| Crystal | Symmetry | Theory | Remark | Result |
|---|---|---|---|---|
| Au3Ba3Ga | C2/m, monoclinic | DFT-r2SCAN | - | bulk modulus B0 32 GPa |
| C3Ta4Zn | P63/mmc, hexagonal | DFT-r2SCAN | metallic, and in good metals electrons carry most of the heat | bulk/shear modulus ratio 1.45; speed of longitudinal sound waves 5.89 km s⁻¹; sound velocity vT (shear mode) 3.53 km s⁻¹; Debye-averaged speed of sound 3.90 km s⁻¹; θD 498 K; lower limit of lattice thermal conductivity 1.3 W/(m K) |
| Br7Cs2Ge2Rb | C2/m, monoclinic | r²SCAN+rVV10 | - | electron effective mass mn* (density of states) 0.63 m0; NC (300 K) 1.3e+19 per cm³; gap to the next-higher conduction band 0.00 eV; effective mass (holes) 0.22 m0; effective hole mass for density of states calculations 0.50 m0; Nv at 300 K 8.9e+18 per cm³ |
| Ni12P7Yb2 | P-6, hexagonal | DFT-r2SCAN | - | elastic constant C11 293 GPa; elastic constant C12 137 GPa; elastic constant C13 125 GPa; elastic constant C33 252 GPa; elastic constant C44 60.1 GPa |
| BiCo6La12 | Im-3, cubic | DFT-r2SCAN | - | average QTAIM atomic volume of La 28.5 Å³; average QTAIM atomic volume of Co 22.8 Å³; average QTAIM atomic volume of Bi 50.2 Å³ |
| As8Mg3Si6 | P4332, cubic | DFT-r2SCAN | - | volume 23 Å³ per atom |
| Y6As5P | C2/m | DFT-r2SCAN | - | Y 4d orbital occupancy per atom 1.9; As 4s orbital occupancy per atom 1.5; centroid of the occupied As 4s PDOS (EF = 0) -10.33 eV; As 4p orbital occupancy per atom 4.0; centroid of the occupied As 4p PDOS (EF = 0) -2.24 eV; P 3p orbital occupancy per atom 4.0 |
| AlHf2V | P4/mmm, tetragonal | DFT-r2SCAN | metallic, and in good metals electrons carry most of the heat | bulk/shear modulus ratio 2.01; speed of longitudinal sound waves 4.57 km s⁻¹; sound velocity vT (shear mode) 2.50 km s⁻¹; Debye-averaged speed of sound 2.79 km s⁻¹; θD 313 K; lower limit of lattice thermal conductivity 0.76 W/(m K) |